When CdBe3Se2Te2 (space group C2) is calculated with HSE06 (remark: doubtful: it includes the strain energy of another functional's geometry), the ΔH_mix relative to Be2SeTe (I-42d) and Cd2SeTe (I-42d) is 49.97 meV/atom.